Ga<sub>5</sub>AlN<sub>3</sub>P<sub>3</sub> (Cm, #8) was studied in r²SCAN+D3(BJ), where its average Al nearest-neighbor distance equals 1.866 Å and its average Ga nearest-neighbor distance equals 2.037 Å.